Calculated properties

Compound & Symmetry & Functional & Result \\
\hline
Cr4MnTa5 & #123 & r2SCAN & g(E_F) 0.64 per eV per atom \\
CrFe3Mn2O24P6 & #1 & HSE06 & theoretical smallest valence-to-conduction band separation at the same k-point 1.17 eV \\
LaO6TeY & #163 & r2SCAN & C11 238 GPa; C12 120 GPa; C13 89.4 GPa; C33 126 GPa; C44 60.7 GPa; C15 14.5 GPa \\
AgBa2BiO6 & #12 & r2SCAN & E_f -1.7 eV/atom \\